First-principles data

formula; system; functional; remark; zero-point correction to the forward barrier (with hydrogen) [eV]; zero-point correction to the forward barrier (with deuterium) [eV]; zero-point correction to the reverse barrier (with hydrogen) [eV]; zero-point correction to the reverse barrier (with deuterium) [eV]; zero-point correction to the reaction energy (with hydrogen) [eV]; zero-point correction to the reaction energy (with deuterium) [eV]
ordinary Al–O bond in the vicinity of the interface of amorphous HfO₂ on amorphous Al₂O₃; 0.3 Å into the amorphous Al2O3 from interface 2, total charge 0, reaction: Al-O + H2O → Al-OH + H-O; r²SCAN; "one path at one site in one model; only H's modes are counted; not checked against measurements"; -0.150; -0.106; -0.124; -0.088; -0.025; -0.018